reaction Ru(cymene)(chd)* → Ru(cymene)* + chd* on Ru(10-11), chd: 1,3-cyclohexadiene, cymene: p-cymene / r2SCAN+rVV10//rev-vdW-DF2 (remark: the same calculation in rev-vdW-DF2 missed its lab check; the path may rise further; only an estimate, as no saddle converged) / activation barrier from the adsorbed reactant 1.32 eV / energy of the transition state relative to the gas-phase reactant -1.18 eV
the reaction cyclo[CH2CH2CH2CH2CH2CH2CHCH]* → cyclo[CH2CH2CH2CHCH2CH2CHCH]* + H* on Rh(100) / rev-vdW-DF2 (remark: this method missed its lab check) / activation barrier from the adsorbed reactant 0.66 eV / energy of the transition state relative to the gas-phase reactant -1.20 eV